Formula; Space group; System; Theory; Remark; Energy relative to the most stable terrace site [eV]
ruthenium metal (Ru); P6_3/mmc, #194; N atom adsorption on the (0001) surface, unreconstructed vicinal (01-19) surface with alternating A and B steps, mean terrace width 10.5 Å, N at the close-packed B step (triangular microfacet), bound to 2 step-edge Ru, one N per 8.1 Å of step length; r²SCAN+rVV10 on rescaled PBEsol geometries; not checked against measurements; 0.43
copper (Cu); Fm-3m, #225; N atom adsorption on the (111) surface, surface: vicinal (332) (unreconstructed), step: B (close-packed, triangular microfacet), terrace width: 11.7 Å, coverage: 1 N/7.6 Å of step, site: mid-terrace hcp hollow, coordination: 3 Cu_terrace; r²SCAN+rVV10 on rescaled PBEsol geometries; not checked against measurements; 0.10